DFT results

amorphous tin zinc oxide (Sn:Zn = 1:2 in atomic ratio) with interstitial hydrogen, mean over samples, E$_F$ = E$_{CBM}$, vs. ½H$_2$
functional: r²SCAN
remark: a learned potential made the glass; not checked against measurements
formation energy of the energetically most favourable site, charge +1: -1.23 eV
formation energy at the most stable site in charge state -1 (hydride only at charge -1): 0.62 eV

oxygen vacancy near the a-ZrO$_2$/a-Al$_2$O$_3$ interface, distance to interface 1 = 0.1 Å, in a-Al$_2$O$_3$, neighbors 2 × Al, 1 × Zr, E$_F$ − E$_{VBM}$(a-ZrO$_2$) = 0, μ from the O$_2$ molecule
functional: HSE06
remark: one site in one model; not checked against measurements
E$_{form}$(q = +1): 2.94 eV
E$_{form}$(q = 0): 6.42 eV
E$_{form}$(q = -1): 11.08 eV
E$_{form}$(q = -2): 16.28 eV

disilicon dinitride oxide, Si PKA, sinoite structure, axes c < b < a, bonded to 3 N and 1 O, 200-atom cell at 0 K, recoil about 3° off [100] and 59° from pointing at a bonded neighbour, passing 1.5 Å from the N atom 0.9 Å ahead
functional: r2SCAN molecular dynamics
remark: this method missed its lab check in oxides; a lower window of damage may have been missed; from the kinematics of one head-on collision with a free atom
threshold H ion energy for any lasting displacement damage: 367 eV
threshold He ion energy for any lasting displacement damage: 112 eV
threshold B ion energy for any lasting displacement damage: 61.2 eV
threshold F ion energy for any lasting displacement damage: 51.0 eV
threshold Ar ion energy for any lasting displacement damage: 50.6 eV
threshold As ion energy for any lasting displacement damage: 61.9 eV

Be-doped GaP (F-43m, 3.9×10²⁰ cm⁻³, 1.56% of Ga sites substituted), periodic dopants in the neutral charge state, lattice vectors of the r2SCAN-relaxed undoped host, spin-orbit effects omitted
functional: LAK on r2SCAN geometries
remark: not checked against measurements
Fermi level position below the VBM in a rigid-band model of the undoped host with the same number of holes: 0.132 eV
rigid-band DOS at E$_F$ of the host at the same p-type carrier concentration: 4.5e+21 per eV per cm³

Hf_Si in Ti$_5$Si$_3$(0001) (top surface layer, Si/Ti-terminated)
functional: rev-vdW-DF2
remark: this method missed its lab check on pure metals
Hf-for-Si substitution energy vs. solid hafnium and silicon: 2.67 eV
energy of the impurity at this site relative to the same kind of site 5.1 Å deep (negative means more stable here): -1.08 eV

silicon-rich hydrogenated amorphous silicon nitride (SiN:H) with 13% H (modelled as Si52N56H16), one H2 molecule, at one cell's bottleneck, centred 1.35 Å from the nearest atom of the undisturbed glass, closest contact H to H 1.55 Å
functional: transition-state theory on r2SCAN+rVV10
remark: not checked against measurements; the glass is a bond-switching model; what the saddle joins is unconfirmed; a lower path may be missing; the top is approximate, as no saddle converged; uncertain by an order of magnitude or more; a real film may be far more permeable
log10 of that cell's dilute-gas permeability in mol/(m s Pa) at 25 °C: -51.9
log10 of that cell's dilute-gas permeability in mol/(m s Pa) at 200 °C: -37.8
log10 of that cell's dilute-gas permeability in mol/(m s Pa) at 400 °C: -30.6

magnesium aluminium oxide spinel, Ce-for-Al substitution (Ce$_\text{Al}$), growth conditions Δμ_Ce = 0 eV and Δμ_Al = 0 eV, measured from the elemental solids or gases
functional: r2SCAN with HSE06 band edges
remark: not converged with the cell's size; not checked against measurements
ΔE$_f$(q = +1) with the Fermi energy at the VBM: -1.38 eV
ΔE$_f$(q = 0) with the Fermi energy at the VBM: 2.80 eV
ΔE$_f$(q = -1) with the Fermi energy at the VBM: 9.97 eV
defect formation energy with E$_F$ halfway between the VBM and CBM: 2.21 eV

AlH2Cp adsorbed on Al-terminated D023-ZrAl3(110)
functional: optB88-vdW//rev-vdW-DF2
remark: the same calculation in rev-vdW-DF2 missed its lab check
formation energy (against AlH2Cp(g)): -2.41 eV
formation energy relative to Al(s), CH$_4$(g) and H$_2$(g): 4.00 eV

bare Pt(111) surface, C atom (in C6H18N3Si; bonded to 3 H and N; C-N 1.48 Å; one of 5 alike) of reacted SiH(NMe2)3 (split into C6H18N3Si (on Pt) and H (on Pt)), at a coverage of 0.94/nm²
functional: RPBE ΔSCF on r2SCAN+rVV10 geometries
remark: not checked against measurements; other products may be lower
ΔBE(C 1s) vs. C bonded to 3 H and N in SiH(NMe2)3(g) (adsorbate-free surface work function added): -0.15 eV

hydroxylated (001)-oriented monoclinic HfO$_2$ surface with 7.6 × 10¹⁴ bridging OH/cm², band of the O-H stretch of hydrogen-bonded OH bonded to two Hf (one mode per cell) at the reacting site after the step O-H* + O-MoO2Cl* → (O)2MoO2* + HCl (earlier: MoO2Cl2 binds at O-H and loses Cl as HCl), cell area 1.1 nm²
functional: PBEsol
remark: the product may have lower forms
average length of the stretching bonds: 1.036 Å

cleavage of the Sc–O bond by HCl in water for the ScCl$_2$(H$_2$O)-OSc(OH)$_2$(H$_2$O) cluster model of Sc$_2$O$_3$, alternative to the lowest reaction path found, bond from metal to entering group formed first, 3 extra explicit waters, c(etchant) = 1 mol/L, etchant fragments already together
functional: PBE0-D3(BJ)/SMD//B3LYP-D4
remark: this method missed its lab check; the metal has fewer neighbors than in many solids, so may react far more easily than its film; the metal may hold too few waters; ωB97M-V's barriers on metals are below measured ones; forms with a further bridge, which can be much lower, were left out
activation free energy at 25 °C (largest rise from the reactants or any earlier minimum): 53.1 kJ mol⁻¹

reaction Ru(EtCp)2* → Ru(EtCp)* + (EtCp)* on Ru(10-15) precovered with 5.9 O per nm², surface cell area 1.69 nm²
functional: RPBE//rev-vdW-DF2
remark: the layer rearranges into a higher form than its reference, and a lower one may exist; the search may have missed a lower arrangement of the layer
transition-state energy relative to the gas-phase reactant: 1.14 eV
transition-state energy relative to that on the clean surface, both referenced to the gas phase: 0.85 eV